First-principles data

* AlCu [R-3m]: PBEsol a-axis length 2.743 Å, c 12.19 Å, ρ_calc 5.679 g/cm3, average nearest-neighbor distance ⟨d_NN⟩ 2.576 Å, shortest interatomic contact 2.576 Å; vs lab value: AlCu (η, C2/m): density 5.31 g/cm³